First-principles data

| Crystal | System | Theory | Shortest adsorbate-surface Ir-Ir bond length [Å] | d_min(C–Ir), adsorbate C to surface Ir [Å] | d_min(Cl–Ir), adsorbate Cl to surface Ir [Å] | Maximum Ir-C bond length within the adsorbate [Å] | Maximum C-O bond length within the adsorbate [Å] | Ir–Cl bond length in the adsorbate [Å] |
|---|---|---|---|---|---|---|---|---|
| IrCl(CO)3 adsorbed on Cl-precovered Ir(111) with 6.8 Cl atoms per nm² | periodic surface cell of 1.03 square nanometres | rev-vdW-DF2 | 2.67 | 1.97 | 2.38 | 2.11 | 1.18 | 2.48 |